First-principles data

When an ordered monolayer of C6H6O (R-OH → RO* + ½ H2, R = phenyl) on pristine Cu(100) (packing density 3.94 molecules/nm², 2 per supercell) is calculated with optB88-vdW on rev-vdW-DF2 geometries (remark: not checked against measurements; noisy by about 0.05 eV), the work function of the uncoated surface is 4.83 eV.

When an ordered monolayer of the thiol C11H22S (R-SH → RS* + ½ H2, R = undec-10-enyl) on bare Ag(111) (5.56 molecules per nm², 2 per cell) is calculated with optB88-vdW on rev-vdW-DF2 geometries (remark: not checked against measurements; noisy by about 0.05 eV), the work function of the uncoated surface is 4.79 eV.

When an ordered monolayer of the thiol C6H6S (R-SH → RS* + ½ H2, R = phenyl) on pristine Al(111) (packing density 4.15 molecules/nm², 2 per supercell) is calculated with r2SCAN+rVV10 on rev-vdW-DF2 geometries (remark: not checked against measurements), the work function of the uncoated surface is 4.15 eV.

We ran r2SCAN+rVV10 on rev-vdW-DF2 geometries on an ordered monolayer of the thiol C18H38S (R-SH → RS* + H*, R = octadecyl, H* on a surface anion) on bare RuO2(110) surface (packing density 2.55 molecules/nm², 1 per supercell) (remark: not checked against measurements; r2SCAN+rVV10's magnetism here may be an artefact) and found that its work function of the uncoated surface is 5.60 eV.

When an ordered monolayer of the carboxylic acid C7HF5O2 (R-COOH → RCOO* + ½ H2, R = pentafluorophenyl) on bare Ta(110) (4.35 molecules per nm², 2 per cell) is calculated with rev-vdW-DF2 (remark: not checked against measurements), the work function of the uncoated surface is 4.99 eV.

When an ordered monolayer of the carboxylic acid C13H26O2 (R-COOH → RCOO* + ½ H2, R = dodecyl) on bare WC(0001), ending in W (packing density 5.47 molecules/nm², 2 per supercell) is calculated with optB88-vdW on rev-vdW-DF2 geometries (remark: not checked against measurements; noisy by about 0.05 eV), the work function of the uncoated surface is 5.08 eV.

We ran optB88-vdW on rev-vdW-DF2 geometries on an ordered monolayer of the sulfonic acid C12H26O3S (R-SO3H → RSO3* + ½ H2, R = dodecyl) on pristine Ni(111) (packing density 4.81 molecules/nm², 1 per supercell) (remark: not checked against measurements; noisy by about 0.05 eV) and found that its work function of the uncoated surface is 5.39 eV.

When an ordered monolayer of the phosphonic acid C8H19O3P (R-PO(OH)2 → RPO3H* + ½ H2, R = octyl) on bare Pt(111) (5 molecules per nm², 1 per cell) is calculated with optB88-vdW on rev-vdW-DF2 geometries (remark: not checked against measurements; noisy by about 0.05 eV), the work function of the uncoated surface is 5.99 eV.

When an ordered monolayer of the carboxylic acid C12H22O2 (R-COOH → RCOO* + ½ H2, R = undec-10-enyl) on pristine Ir(111) (packing density 5.24 molecules/nm², 1 per supercell) is calculated with rev-vdW-DF2 (remark: not checked against measurements), the work function of the uncoated surface is 5.79 eV.